{"compound": "trigonal Al2Cr3MoC2", "space_group": "No. 156", "system": "+1% biaxial strain in the (10-10) plane", "method": "r²SCAN", "lattice parameter c [Å]": 12.99, "volumetric mass density [g/cm^3]": 5.867, "nearest-neighbor distance averaged over all atoms [Å]": 2.152, "shortest Mo–neighbor distance in the first coordination shell [Å]": 2.105, "longest Mo bond length in the first coordination shell [Å]": 2.115, "lattice strain perpendicular to the (10-10) planes [%]": -0.541}